- Fe₂CoPd (space group P4/mmm, tetragonal): EAM (force field) lowest ω_opt(Γ) (< 0 if imaginary) 150.6 1/cm